Formula  Symmetry  System  Functional  Remark  Result
V₅Se₄  I4/m, #87  substitutional Li impurity at the vanadium site (Li(V)) (12-fold site), 1 in every 15 substituted  vdW-DF2  -  density of states within about 0.4 eV of the Fermi energy 0.775 states/eV per atom
MgCu₃Zn₉  P-1, #2  neutral Mg on the Zn site (Mg(Zn)) (14-fold site), supercell of 26 atoms  r²SCAN  -  density of states within about 0.4 eV of the Fermi energy 0.271 states/eV per atom
BaIn₄Ga₃  P4/mmm, #123  -  r²SCAN+SOC  -  density of states within about 0.4 eV of the Fermi energy 0.308 states/eV per atom
PtBi2  P-3m1  Sb substituting for Bi, 5.56% Sb  HSE06  -  density of states within about 0.4 eV of the Fermi energy 0.462 states/eV per atom
Ca₅NbN₄F₂  Amm2, #38  neutral Ca interstitial (Caᵢ), supercell of 36 atoms  PBEsol  -  density of states within about 0.4 eV of the Fermi energy 0.171 states/eV per atom
Sc₃Rh₂In₄  P-6, #174  substitutional Ga impurity at the In site (Ga(In)) (12-fold site), 1 in every 12 substituted  optB88-vdW  -  density of states within about 0.4 eV of the Fermi energy 0.561 states/eV per atom
YPd₃Al₂  P6₃/mmc, #194  -  PBEsol  -  density of states within about 0.4 eV of the Fermi energy 0.424 states/eV per atom
Fe₂Pt₂PdNi₃  P4mm, #99  -  GAM  -  density of states within about 0.4 eV of the Fermi energy 0.878 states/eV per atom; spin polarisation of the electronic states near the Fermi level -61.85 %; maximum spin magnetic moment on a single atom 3.308 μB
Pt₅InGe  P4/mmm, #123  -  HISS  -  density of states within about 0.4 eV of the Fermi energy 0.299 states/eV per atom
HfRhNi₂  P4/mmm, #123  substitutional Ir impurity at the Rh site (Ir(Rh)), 1 in every 8 substituted  PBEsol  -  density of states within about 0.4 eV of the Fermi energy 0.858 states/eV per atom; net μ_spin per cell 0.001 μB; maximum spin magnetic moment on a single atom 0.000 μB
CaLaSe₂  P4/mmm, #123  neutral Ca on the La site (Ca(La)), supercell of 32 atoms  PBEsol  -  density of states within about 0.4 eV of the Fermi energy 0.327 states/eV per atom
Ti5Ru4Ga  P4/mmm  -  r²SCAN-L  -  density of states within about 0.4 eV of the Fermi energy 0.603 states/eV per atom
ZrS  P4/nmm, #129  substitutional Li impurity at the Zr site (Li(Zr)), 25% Li doping  WC  doubtful: this method may have relaxed the cell to another structure than the given one  density of states within about 0.4 eV of the Fermi energy 0.521 states/eV per atom
Zr₂MoB₆  P6/mmm, #191  neutral B interstitial (Bᵢ), supercell of 27 atoms  r²SCAN  -  density of states within about 0.4 eV of the Fermi energy 0.319 states/eV per atom
NbSe4  C2/c  Zr substituting for Nb, 1 in 6  r²SCAN  doubtful: the cells may differ in a second way, such as a distortion that only some of them made, so their differences needn't come from the stated change  density of states within about 0.4 eV of the Fermi energy 0.212 states/eV per atom
Ta3WCu4Al4  Cm  Zr substituting for Ta (next to 5 Al, 7 Cu, 3 Ta and 1 W), 16.7% Zr  AM05  doubtful: the average over energy may be far from the value at the Fermi level itself, and can even change the other way  density of states within about 0.4 eV of the Fermi energy 0.532 states/eV per atom
MgLaPd₂Zn  I-4m2, #119  neutral Mg monovacancy (V(Mg)), supercell of 25 atoms  r²SCAN  -  density of states within about 0.4 eV of the Fermi energy 0.472 states/eV per atom
Nb2W8Mo  C2/m  -  vdW-DF3-opt2  -  density of states within about 0.4 eV of the Fermi energy 0.440 states/eV per atom
NbCr4Ga  F-43m  -  AM05  -  density of states within about 0.4 eV of the Fermi energy 0.632 states/eV per atom
Ta₅Ga₂C₃  R-3m, #166  substitutional Si impurity at the Ga site (Si(Ga)), 1 in every 8 substituted  r²SCAN+SOC  -  density of states within about 0.4 eV of the Fermi energy 0.276 states/eV per atom
Fe₂Co₃Ge  P-3m1, #164  -  HSE06  -  density of states within about 0.4 eV of the Fermi energy 0.123 states/eV per atom; spin polarisation of the electronic states near the Fermi level 87.17 %; maximum spin magnetic moment on a single atom 3.329 μB
Sc6Ga2N  Fm-3m  Zn substituting for Ga, 1 in 8  PBEsol  -  density of states within about 0.4 eV of the Fermi energy 0.802 states/eV per atom
Y₂NiGe₂  C2/m, #12  -  rVV10  -  density of states within about 0.4 eV of the Fermi energy 0.656 states/eV per atom
In6As5Sb  P-1  Ge substituting for As (site 2 of 3), 1 in 10  HSE06  -  density of states within about 0.4 eV of the Fermi energy 0.425 states/eV per atom
Si₃CGe₂  Cm, #8  -  GFN1-xTB (tight binding)  -  density of states within about 0.4 eV of the Fermi energy 0.060 states/eV per atom
BaZnSn  P6₃/mmc, #194  -  HSE06  -  density of states within about 0.4 eV of the Fermi energy 0.197 states/eV per atom
CGeSi₃  Imm2, #44  -  PBEsol  -  density of states within about 0.4 eV of the Fermi energy 0.084 states/eV per atom
Ti₃Pd₄  R-3, #148  -  vdW-DF3-opt1  -  density of states within about 0.4 eV of the Fermi energy 1.100 states/eV per atom
Mg₂Cu₃Ge  R-3m, #166  -  r²SCAN  -  density of states within about 0.4 eV of the Fermi energy 0.248 states/eV per atom
Mg₆PtGa₂  P-62m, #189  substitutional Cu impurity at the Pt site (Cu(Pt)), 25% Cu doping  PBEsol  -  density of states within about 0.4 eV of the Fermi energy 0.346 states/eV per atom
CaIr₄Zn₈  I4/mmm, #139  neutral Zn monovacancy (V(Zn)) (next to 1 Ca, 4 Ir and 5 Zn), supercell of 26 atoms  r²SCAN+SOC  -  density of states within about 0.4 eV of the Fermi energy 0.396 states/eV per atom
Hf₂Zr₅TaN₈  P1, #1  substitutional C impurity at the N site (C(N)) (site 8 of 8), 1 in every 16 substituted  BEEF-vdW  -  density of states within about 0.4 eV of the Fermi energy 0.278 states/eV per atom